{"compound": "gaseous BiNi(thd)2(hfac)3", "system": "from the crystal with space group P21/c, 4 formula units per primitive cell, an ordered model of a disordered crystal", "method": "r2SCAN on an unrelaxed geometry taken from a crystal", "S = 0 − S = 1 energy difference [kJ/mol]": 178}
{"compound": "interstitial O near the interface of amorphous HfO2 on amorphous InGaZnO4", "system": "0.0 Å into the amorphous HfO2 from interface 1, bonded to 2 O at charge +2, bonded to 1 Ga + 1 Hf + 1 Zn at charge -2, Fermi level at the VBM of amorphous InGaZnO4, against O2 molecules", "method": "r2SCAN", "remark": "one site in one model; includes a wider rearrangement of the stack; the defect moves or rebonds away from this site; not converged with the cell's size; its depth differs with its charge; not checked against measurements", "formation energy for a defect charge of -2 [eV]": 3.04}
{"compound": "a-As₂Se₃", "system": "reaction As-Se + HF → As-F + H-Se of one molecule with one As-Se bond, at one 2.49 Å bond picked for a low transition state, with the attacked As bonded to 3 Se, and the leaving Se to 2 As at an angle of 90° to the bond", "method": "r2SCAN on r2SCAN+rVV10 geometries", "remark": "not checked against measurements; a learned potential made the glass", "energy of the pre-reaction complex relative to the gas-phase molecule and the bare glass [eV]": -0.19}
{"compound": "B₂H₆ adsorbed on the clean m-HfO₂(001) surface", "system": "coverage 0.95 per nm², intact", "method": "rev-vdW-DF2//r2SCAN+rVV10", "remark": "not checked against measurements; the surface is metastable, as it has a lower form; at best metastable, as a reacted form is lower in r2SCAN+rVV10; a bond of the surface opens", "energy of adsorption, negative when adsorption is favorable [eV]": -0.67}
{"compound": "gallium nitride", "system": "substitutional cadmium impurity at the gallium site paired with a substitutional fluorine impurity at the nitrogen site, in its lowest form at each charge", "method": "HSE06", "remark": "a charge isn't stable at this strain; not checked against measurements", "(+1/-1) charge transition level above the VBM at +2% biaxial strain in the (001) plane [eV]": 3.046}
{"compound": "SiHCl₃(ads) → SiHCl₂(ads) + Cl(ads) on Si-terminated NiSi₂(111) at an Cl precoverage of 8.7 nm⁻²", "system": "1.15 nm² cell", "method": "harmonic transition-state theory on optB88-vdW//rev-vdW-DF2", "remark": "the same calculation in rev-vdW-DF2 missed its lab check on clean surfaces' barriers; the surface itself rearranges; the layer rearranges into a higher form than its reference, and a lower one may exist; an adsorbed state may be short-lived; the barrier may be too high, as the path starts above the reactants' lowest state", "common logarithm of the rate constant of the back reaction in s⁻¹ per site, at 300 °C and unit coverages": 3.9}
{"compound": "adsorbate-free Mo (110) facet", "system": "O atom (bonded to C and Hf) of intact adsorbed Hf(OiPr)4, coverage 0.65 per nm²", "method": "RPBE ΔSCF on r2SCAN+rVV10 geometries", "remark": "its lab check passed, but had no case like this; a charge-transfer final state, so the main line may lie higher", "O 1s binding energy (referenced to the Fermi level, calibrated to one measured line) [eV]": 531.33}
{"compound": "wurtzite AlN with Ca on 16.7% of the cation sites and Hf on 16.7% of the cation sites", "system": "(0001) film at +3% biaxial strain, one quasi-random Al32Ca8Hf8N48 cell, lowest unconstrained path found for polarization reversal in 48 formula units", "method": "r2SCAN+rVV10", "remark": "not checked against measurements", "ferroelectric switching barrier [meV per formula unit]": 36.7}
{"compound": "uncovered W(100) substrate", "system": "one impact of a neutral 8 eV He atom, incident along the normal, on a line that passes 1.87 Å from W at the top and 0.60 Å from W 1.5 Å below the top, slab at 0 K, depths below the host's highest atom, negative above it", "method": "r2SCAN molecular dynamics", "remark": "one trajectory, not a mean", "projectile depth at 0.7 fs [Å]": -2.97, "projectile depth at 4 fs [Å]": -2.32, "projectile depth at 7.4 fs [Å]": -1.67, "projectile depth at 10.9 fs [Å]": -1.03, "projectile depth at 14.8 fs [Å]": -0.39, "projectile depth at 20.7 fs [Å]": 0.33}
{"compound": "hexagonal lanthana", "space_group": "P-3m1", "system": "substitutional carbon impurity at the lanthanum site, net spin 1 μB at charge -4 and 0 μB at charge -5", "method": "r2SCAN", "remark": "the same atoms are lower as another defect; an unsure charge correction; the host also self-traps holes; such values missed their lab check", "luminescence band width at 0 K for capture of a hole by the defect with charge -5 [eV]": 0.41}
{"compound": "CH₃OH* → CH₂OH* + H* step on ruthenium(10-15) carrying 1.2 preadsorbed 1,3-cyclohexadiene (chd) molecules per nm²", "system": "1.69 nm² cell, chd: 1,3-cyclohexadiene", "method": "harmonic transition-state theory on r2SCAN+rVV10//rev-vdW-DF2", "remark": "the same calculation in rev-vdW-DF2 missed its lab check on clean surfaces' barriers; any barrier to entering the layer is left out", "common logarithm of the reaction probability per surface collision from the gas phase at 300 °C, layer blocking not included": -0.1}
{"compound": "*IrO₃ → *IrO₂ + *O over Ir(100)", "method": "optB88-vdW//rev-vdW-DF2", "remark": "this method puts whole depositions too far uphill", "reaction energy at infinite separation of the adsorbed species [eV]": -1.05}
{"compound": "amorphous 5:1:3 indium-gallium-zinc oxide", "system": "In atom (with a share of the trapped electrons; neighbours O at 2.12, 2.14 and 2.16 Å; nearest metal Zn at 2.54 Å; 2.86 Å from the defect) at interstitial H (charge -1; as a hydroxyl; nearest metals Zn at 2.3 Å, In at 2.6 Å, Ga at 2.8 Å, In at 2.9 Å and Zn at 3.0 Å)", "method": "r2SCAN", "remark": "not checked against measurements; a learned potential made the glass; it may ionize in a larger cell; metals trap two of the electrons, and in HSE06 such forms are almost never as stable as charge +1; without the cell's charged background, about 0.2 eV higher per unit of positive charge; with the core hole its sign may differ", "initial-state chemical shift of the In 1s binding energy from its mean in the defect-free film [eV]": 0.05, "ΔEB(In 1s, initial state) with respect to the same site in the defect-free cell [eV]": 0.14}
{"compound": "amorphous indium-gallium oxide (1:5 In:Ga)", "system": "In atom (bonded to 6 O; 3.69 Å from the defect) at interstitial H (charge -1; as H on metal; nearest metals Ga at 1.5 Å, In at 2.2 Å, Ga at 2.7 Å, Ga at 3.1 Å and Ga at 3.2 Å)", "method": "r2SCAN", "remark": "not checked against measurements; a learned potential made the glass; usually not the lowest form at this charge; without the cell's charged background, about 0.2 eV higher per unit of positive charge; with the core hole its sign may differ", "initial-state chemical shift of the In 1s binding energy from its mean in the defect-free film [eV]": -0.24, "ΔEB(In 1s, initial state) with respect to the same site in the defect-free cell [eV]": -0.14}
{"compound": "Cs adatom on free-standing 1L 1H-TaS₂ with one top-face S atom exchanged for O", "method": "rev-vdW-DF2", "remark": "the same calculation in r2SCAN+rVV10 missed its lab check", "binding energy at the most stable site, relative to the free atom (positive = bound) [eV]": 3.93, "saddle-point energy for passing through, measured from the free-atom limit [eV]": 4.90, "E_f at the lowest-energy site (μ_Cs = bulk Cs) [eV]": -3.21, "energy relative to bulk Cs at the transition state for passing through [eV]": 5.62, "energy relative to an adatom on the pristine sheet at its deepest site [eV]": -0.31, "ETS for penetration vs. adatom on the pristine sheet [eV]": 8.51}
{"compound": "cubic boron nitride", "system": "interstitial silicon atom", "method": "HSE06", "remark": "a lower state may be missing; the guest may have taken a host atom's site; the host's gap may be too narrow; this method missed its lab check", "(2+/4+) transition level above the valence band [eV]": 1.54, "(2+/4+) transition level below the conduction band [eV]": 4.25, "(1+/2+) double donor level above the valence band [eV]": 2.52, "(1+/2+) double donor level below the conduction band [eV]": 3.27, "(0/1+) donor level above the valence band [eV]": 3.14, "(0/1+) donor level below the conduction band [eV]": 2.65}